Computed values

Calculations on the cubic KMgF<sub>3</sub>(100)/hexagonal K<sub>3</sub>P(0001) interface with r²SCAN+rVV10 with HSE06 band edges yield a VBO (film − the substrate) of -6.53 eV and a CBO (film − the substrate) of 2.40 eV.
Calculations on the junction between In<sub>0.5</sub>Al<sub>0.1875</sub>Ga<sub>0.3125</sub>As and In<sub>0.125</sub>Ga<sub>0.875</sub>As<sub>0.125</sub>Sb<sub>0.875</sub> on a (001) InP substrate with HSE06 with spin–orbit coupling yield a CBO (second layer − the first layer) of 0.500 eV, a VBO (first layer − the second layer) of -0.913 eV, a computed energy gap of the first layer of 0.931 eV and a computed energy gap of the second layer of 0.517 eV.
With r²SCAN, we obtain for Ta5Ga2N in I4/mmm a volume per atom of 15.7 A^3/atom.
With r²SCAN+rVV10, we obtain for P63mc GaN(10-10) on P63/mmc AgAlO2(11-20) a work of separation per unit area of 2.23 J/m², a shortest interfacial contact distance of 1.88 Å and an interface dipole Δ of 0.895 eV.